Computed values

rSCAN predicts that Te on the As site (site 1 of 5) in Al4As5Ga3P2 (R3m) (1 in 15) (remark: doubtful: it includes the strain energy of another functional's geometry) has a substitution energy of 1.4 eV.